Simulation summary

PBEsol predicts that hexagonal diamond Si in P63/mmc, hexagonal has a Debye temperature derived from elastic moduli of 617.8 K. As measured, Si (diamond, Fd-3m) has a Debye temperature of 650 K (0 K).
PBE predicts that tetragonal Ba2ZrSnO6 in P4/mmm, tetragonal (remark: doubtful) has a harmonic mean of the directional hole effective masses of 1.274 m_e.
PBE gives Li2F in P-3m1 (on the lattice of Ag2F) a lowest zone-centre optic mode frequency (negative when imaginary) of 77.09 cm^-1.
PBEsol gives orthorhombic MnFeNi2P2 in Pmn21, orthorhombic a net magnetic moment μ of 0.5 μB per atom.
PBEsol predicts that filled skutterudite CaFe4Sb12 has an atomic volume of 22 Å³ per atom.
PBE gives rhombohedral ordered LiTa0.5Nb0.5O3 in R3, rhombohedral (+2% biaxial strain in the (0001) plane) an atomic volume of 11 Å³ per atom.
PBEsol gives cubic Cd3In in Pm-3m, cubic a unit-cell edge length a of 4.446 angstrom, a mass density of 8.540 g/cm3 and a mean NN distance of 3.144 angstrom.
TPSS gives hexagonal TaTiN2 in P-6, hexagonal a DOS within ~0.4 eV of E_F of 0.347 states/eV per atom.
revPBE gives cubic PtMg2 in Fm-3m, cubic a bulk modulus K of 65 GPa.
PBE predicts that cubic Ba2TiMoO6 in Fm-3m, cubic has a formation energy of -2.7 eV/atom.
WC gives tetragonal ZrNbCN in P4/mmm, tetragonal (remark: doubtful: it includes the strain energy of another functional's geometry) a formation energy of -1.2 eV/atom.
PBEsol predicts that monoclinic ordered Sn0.5Si0.5O2 in C2, monoclinic has an atomic volume of 18 Å³ per atom.